Computed values

Q: What does HSE06 give for a regular Si-N bond near the interface of Si2N2O on Si(001) (2.2 Å into the amorphous Si2N2O from interface 1, total charge 0, reaction: Si-N + HF → Si-F + H-N) (remark: one path at one site in one model; the bonds that change differ from those named; may include a change elsewhere in the stack; more than one step, with one saddle converged; not checked against measurements)?
A: The transition-state energy relative to the isolated neutral site and gas-phase HF is 1.60 eV.

Task: estimate the optB88-vdW//rev-vdW-DF2 result for the reaction Ru(chd)(CO)3* + O* → Ru(CO)3* + cyclo[CH(O)CH2CH2CHCHCH]* on Ru(10-15) (chd: 1,3-cyclohexadiene) (remark: this method puts whole depositions too far uphill).
Answer: reaction energy with each species adsorbed separately -0.50 eV

Task: estimate the PBEsol result for the asymmetric 35.4° grain boundary (1 -4 1)/(-11 -4 5) (Σ27) in fluorite CoSi2 (remark: not checked against measurements; may depend on the cell's size).
Answer: grain boundary energy (γ_gb) 1.34 J m-2

Task: estimate the PBEsol on rescaled r2SCAN geometries result for boron at an interstitial site (Bᵢ) in W (Im3̄m) (B at the most stable site, with 6 W neighbors, α-rhombohedral boron reference) (remark: the same calculation in r2SCAN missed its lab check on heats of solution).
Answer: solution energy E_sol excluding zero-point energy 2.18 eV

Q: What does HISS give for non-defect Hf-O bond near the interface of a-SiO₂ covered by a-HfO₂ (2.1 Å into the amorphous HfO2 from interface 1, total charge 0, reaction: Hf-O + HF → Hf-F + H-O) (remark: one path at one site in one model; the end is hardly a minimum; not checked against measurements)?
A: The E_FS − E(site⁰) − E(HF, gas) is 1.22 eV.

Q: What does r2SCAN+rVV10 give for a freestanding ZrO₂ membrane with (110) faces and 12 cation layers, derived from the cubic Fm-3m polymorph (bare slab, symmetry preserved) (remark: not checked against measurements; keeps its phase only while its symmetry is held)?
A: The γ_surf (mean of both faces) is 1.8 J m-2, the E − E(bulk monoclinic P21/c) is 471.4 meV per cation, the energy relative to the most stable structure found for this film is 55 meV per cation and the unsigned vacuum potential jump ΔV_vac between opposite faces is 0.00 eV.

Task: estimate the HSE06 + Boltzmann transport with a constant relaxation time result for Ca2Cu6P5 (I4/mmm) (r2SCAN structure) (remark: the same calculation in r2SCAN missed its lab check on Hall coefficients for a constant mean free path).
Answer: initial slope dρ_H/dB of the ordinary Hall resistivity for B ∥ a at 295 K (negative if electron-like) 7.01 ×10⁻¹⁰ m³/C, low-field ordinary Hall coeff. (295 K, B ∥ c, n-type negative) 4.29 ×10⁻¹⁰ m³/C and direction-averaged initial slope dρ_H/dB of the ordinary Hall resistivity at 295 K (negative if electron-like) 6.10 ×10⁻¹⁰ m³/C

Q: What does r²SCAN give for a Ga atom (bonded to 4 O; 3.25 Å from the defect) at an O vacancy (charge 0; the missing O was bonded to 1 Ga and 2 Zn; nearest metals Ga at 1.5 Å, Zn at 1.6 Å, Zn at 1.7 Å, Zn at 3.2 Å and Ga at 3.3 Å) in non-crystalline In–Ga–Zn oxide with [In]:[Ga]:[Zn] = 1:1:2 (remark: such values missed their lab check; a learned potential made the glass)?
A: The ⁷¹Ga NMR quadrupolar coupling parameter C_Q is 13.3 MHz and the asymmetry parameter of the nuclear quadrupole interaction is 0.69.